First-principles data

Calculations on an O vacancy near the SiO2/Si(001) interface (model 2) (in the amorphous SiO2, 5.2 Å away from interface 1) with DFT-r2SCAN (remark: one site in one model; shallow levels aren't counted) yield a stable charge state throughout the Si band gap of 0.00 e.